Simulation summary

Compound & Space group & Method & Result & experiment \\
\hline
Li8AmO6 (lithium americium oxide) & R-3 & r2SCAN & computed least direct gap 0.93 eV; computed band gap with spin-orbit coupling 0.60 eV & - \\
Y-Ta-Co compound YTa2Co9 & R-3m & r2SCAN & resistivity times mean free path along worst axis 18.2 ×10⁻¹⁶ Ω m²; spin polarisation of current 31 % & - \\
Zr8N7 (zirconium nitride) & C2/m & r2SCAN & shear modulus 134 GPa; Young's modulus 338 GPa; Poisson ratio 0.26; density 7.11 g/cm³; hydrostatic bulk modulus 237 GPa; universal anisotropy index 0.14 & - \\
C5H4N4O & P2_1/c & r2SCAN+rVV10 & energy above hull 407 meV/atom; cohesive energy 4.92 eV/atom; density 1.71 g/cm³ & - \\
Mn3Ir4Ga & Pmmm & r2SCAN & plasma frequency 3.25 eV; rms Fermi velocity 3.34 ×10⁵ m/s; resistivity times mean free path 19.3 ×10⁻¹⁶ Ω m²; lowest plasma frequency 0.40 eV; highest plasma frequency 4.36 eV; resistivity times mean free path along best axis 10.7 ×10⁻¹⁶ Ω m² & - \\
Zr3Pd4 & R-3 & r2SCAN & computed band gap 0.0 eV & - \\
TaCr2Si6 (tantalum chromium silicide) & C222 & r2SCAN & formation energy -0.2 eV/atom & - \\
LiZrP (lithium zirconium phosphide) & I4/mmm & r2SCAN & plasma frequency 3.89 eV; rms Fermi velocity 4.80 ×10⁵ m/s; resistivity times mean free path 17.1 ×10⁻¹⁶ Ω m²; lowest plasma frequency 3.07 eV; highest plasma frequency 4.24 eV; resistivity times mean free path along best axis 14.1 ×10⁻¹⁶ Ω m² & - \\
BaMnF4 (barium manganese fluoride) & Cmc2_1 & r2SCAN+U shifted to the HSE06 gap & refractive index at long wavelengths 1.52; electronic permittivity 2.32; refractive index at 589 nm 1.53; birefringence at long wavelengths 0.019; birefringence at 589 nm 0.020; Abbe number 76 & refractive index = 1.502 (middle principal value) \\
alpha-ammonium dinitramide ((NH4)(N3O4)) & - & HSE06 & computed least direct gap 4.25 eV; computed band gap with spin-orbit coupling 4.25 eV & - \\
AcBeGeH & P3m1 & r2SCAN & mean electron effective mass 0.72 m_e & - \\
LiLuW2O8 (lithium lutetium tungsten oxide) & P2/c & r2SCAN & mean Bader basin volume (Li) 3.4 Å³; mean Bader basin volume (Lu) 11.8 Å³; mean Bader basin volume (W) 9.0 Å³; mean Bader basin volume (O) 13.7 Å³ & - \\